1. monoclinic Al7BN8 [Cm], Gd replacing Al, ordered compound, not a random alloy, Wyckoff site 4b, 4 × N at d_avg = 1.90 Å: r²SCAN (remark: this charge state isn't settled) Bader charge of the Gd atom in charge state +3 1.91 e